La in place of Zr paired with a vacancy of O at the 180° domain wall on (100) in polar orthorhombic (Pca21) ZrO2, with the tetragonal pattern reversed and the polar layers in register, charge +1, defect at (0, 0, 0) and (-0.25, -0.25, 0.25) of the non-polar parent's cell, 3-fold O site, one defect per 51 Å² of wall by HSE06 on r2SCAN+rVV10 geometries (remark: not checked against measurements; a lower state, in which the wall leaves or distant rows reverse, isn't counted; the wall slides freely from some places; the wall is held partway through a step, so it depends on the defects' spacing; uncorrected for its images' field, which can attract the wall) -> domain-wall binding energy of the defect (positive = bound) 1.120 eV
Gd in place of Al at the 180° domain wall on (10-10) in wurtzite AlN, the zigzag inversion boundary IDB*, charge 0, one defect per 185 Å² of wall by r2SCAN+rVV10 (remark: not checked against measurements) -> domain-wall binding energy of the defect (positive = bound) 0.044 eV, absolute energy difference between the two domains 0.000 eV
Mg_Al–O_N pair at the 180° (10-10) domain wall in wurtzite AlN, {10-10} inversion domain boundary, IDB* structure, charge state q = 0, defect at (0.333, 0.667, 0) and (-0.333, 0.333, 0) in fractions of the nonpolar parent cell, defect coverage one per 185 Å² by r2SCAN on r2SCAN+rVV10 geometries (remark: not checked against measurements) -> domain-wall binding energy of the defect (positive = bound) 0.215 eV, absolute energy difference between the two domains 0.000 eV